Task: estimate the PET-OMat-S+D3(BJ) (machine-learned potential) result for AlGaS2Se in Cm.
Answer: compression modulus 35 GPa

Q: What does PET-MAD-S 1.6 (machine-learned potential) give for the point defect V_Sb[0] (next to 2 Al and 4 In) in AlIn3Sb4 in P-1 (supercell size: 32 atoms, reference: pure elements)?
A: The defect formation energy is 0.39 eV.

Task: estimate the MACE-MPA-0 (machine-learned potential) result for FeSc5 in C2/m.
Answer: cell volume per atom 21.7 Å3/atom

Task: estimate the r2SCAN result for the point defect V_Ag[0] in SnAg2Au in P4/mmm (32-atom supercell).
Answer: N(E) within ~0.4 eV of E_F 0.313 states/eV per atom

Q: What does r2SCAN+SOC give for SnTi3C in P4/mbm?
A: The cell volume per atom is 15.1 Å3/atom.

Q: What does PBEsol+DMFT give for Al2FeTa6 in P-62m?
A: The long-time d-shell moment in the paramagnet (maximum over sites) is 0.110 Bohr magnetons, the maximum instantaneous local moment of a d shell is 1.727 Bohr magnetons and the quasiparticle mass enhancement 1/Z is 1.045.

Task: estimate the HSE12s result for Mn substituting for Sn in stannite Cu2CdSnS4 in I-42m (1 in 4).
Answer: calculated widest DOS gap near the Fermi level E_F 1.044 eV, calculated energy gap between occupied and unoccupied states 0.000 eV, total spin magnetic moment of the cell 3 Bohr magnetons and largest atomic spin magnetic moment 4.256 Bohr magnetons
In the lab, undoped Cu2CdSnS4 (I-42m) shows a band gap of 1.37 eV.

Task: estimate the r2SCAN+D3(BJ) result for Pt2Ta2ZrSe10 in P-3m1.
Answer: N(E) within ~0.4 eV of E_F 0.277 states/eV per atom

Q: What does HSE06 give for the point defect V_Pt[0] (site 4 of 5) in Pt8Y2P in Cm (33-atom supercell)?
A: The N(E) within ~0.4 eV of E_F is 0.360 states/eV per atom.

Task: estimate the PBEsol result for a neutral Ce vacancy in CeRuSiH in P4/nmm (32-atom cell).
Answer: N(E) within ~0.4 eV of E_F 1.725 states/eV per atom, near-E_F spin polarization 23.52 %, total spin magnetic moment of the cell 2.245 Bohr magnetons and largest atomic spin magnetic moment 0.373 Bohr magnetons

Q: What does HSE06 give for the (110) surface of Ti5Nb in Amm2 (7.8 Å film)?
A: The calculated energy gap is 0.00 eV.

Task: estimate the PBEsol result for the point defect Si_Bi (site 2 of 2) in BiPd3 in Pmma (substitution level 1/8).
Answer: N(E) within ~0.4 eV of E_F 0.577 states/eV per atom

Q: What does vdW-DF3-opt2 give for the Cu2Nb (100) surface in I4/mmm (4.1 Å thin film)?
A: The N(E) within ~0.2 eV of E_F is 0.918 states/eV per atom.

Task: estimate the HSE06 result for the CuRhScSi2 (100) surface in I-4m2 (3.8 Å thin film) (remark: doubtful: it includes the strain energy of another functional's geometry).
Answer: γ_surf 1.72 J m⁻²

Q: What does r2SCAN give for the point defect Ru_Al in rhombohedral AlLaO3 in R-3c (Ru doping level: 7.14%)?
A: The unit-cell parameter a is 5.397 Å, the unit cell dimension c is 13.12 Å, the mean dopant-site bond length (CN = 6) is 2.013 Å and the ΔV_atom/V_atom is 1.176 %.

Q: What does HSE06@PBE give for Cd2SeTe in Pmn21?
A: The calculated minimum direct band gap is 1.095 eV.

Task: estimate the HSE06 result for the point defect V_S[0] (site 2 of 2) in Cd3S2Te in P63mc (supercell size: 48 atoms, reference: pure elements) (remark: doubtful: it includes the strain energy of another functional's geometry).
Answer: defect formation energy 2.95 eV

Task: estimate the r2SCAN+rVV10 result for the point defect Mo_V[0] in FeMoV2 in P4/mmm (32-atom supercell).
Answer: N(E) within ~0.4 eV of E_F 0.784 states/eV per atom

Q: What does r2SCAN give for a (110)-oriented film of NiFeTi4 (thickness ≈ 8 Å, Co substituted for the outermost Fe)?
A: The N(E) within ~0.2 eV of E_F is 1.083 states/eV per atom.

Task: estimate the HSE06 result for the BaLi2As2 (100) surface in I4/mmm (13.5 Å thin film).
Answer: γ_surf 0.85 J m⁻²

Q: What does RS-DDH give for a neutral S vacancy (site 2 of 2) in SrAl2S4 in Cccm (28-atom cell)?
A: The calculated widest DOS gap near the Fermi level E_F is 3.303 eV and the calculated energy gap between occupied and unoccupied states is 3.303 eV.

Task: estimate the vdW-DF3-opt1 result for a (001)-oriented film of Ag3Au4La2 (≈7-Å-thick layer with the outermost Au substituted by Cu, indices in the ordered crystal's lattice basis).
Answer: workfunction 3.66 eV

Q: What does LAK give for the point defect Pb_In (site 2 of 2) in In3RhMg12 in P4/mmm (substitution level 1/6) (remark: doubtful: it includes the strain energy of another functional's geometry)?
A: The energy of substitution is 0.35 eV.

Task: estimate the PBEsol result for Ga4AuPd3Ca2 in C222 (remark: doubtful: the k-mesh, or the interpolation on it, may be too coarse).
Answer: unit-cell parameter a 6.055 Å, lattice parameter b 6.079 Å and unit cell dimension c 10.25 Å

Task: estimate the PET-OMat-S (machine-learned potential) result for a neutral N vacancy (site 3 of 6) in Cr3NbTi2N6 in P3m1 (48-atom cell, from the pure elements).
Answer: defect formation energy 1.69 eV

Task: estimate the r2SCAN+rVV10 result for the (11-20) surface of InAl4N2P3 in R3m (7.3 Å film).
Answer: conduction band minimum below the vacuum level 4.10 eV

Task: estimate the GAM result for Ga3AlHg2Se4Te4 in C2 (remark: doubtful: it includes the strain energy of another functional's geometry).
Answer: excess enthalpy over a mechanical mixture of C2 HgGa2Se2Te2 and C2 HgAl2Se2Te2 0.218 meV atom⁻¹

Q: What does PBEsol+DMFT give for the point defect Pb_Tl in CoTl2MgF6 in Fm-3m (substitution level 1/6)?
A: The long-time d-shell moment in the paramagnet (maximum over sites) is 2.956 Bohr magnetons and the maximum instantaneous local moment of a d shell is 2.964 Bohr magnetons.

Q: What does GAM give for the WZrMn2O8 (100) surface in Cmmm (9.7 Å thin film) (remark: not the ground state)?
A: The total magnetic moment per atom is 0.67 Bohr magnetons per atom.

Task: estimate the PBEsol result for Ni3Au2In2 in R-3m.
Answer: N(E) within ~0.4 eV of E_F 0.597 states/eV per atom, G_H 30.46 GPa, VRH Young's modulus 85.29 GPa, single-crystal elastic constant C11 206.0 GPa, single-crystal elastic constant C12 141.7 GPa and single-crystal elastic constant C13 101.8 GPa

Task: estimate the PET-OMat-S (machine-learned potential) result for Sn5In in Cmmm (remark: doubtful: it relaxed to a cell whose proportions differ from the given one's by over 8%; without LO-TO splitting).
Answer: maximum zone-center phonon frequency (no LO-TO splitting) 91 cm⁻¹

Task: estimate the PBEsol result for Cd substituting for Sc in ScNi2AsO6 in R3 (1 in 4).
Answer: total spin magnetic moment of the cell 1 Bohr magnetons and largest atomic spin magnetic moment 1.412 Bohr magnetons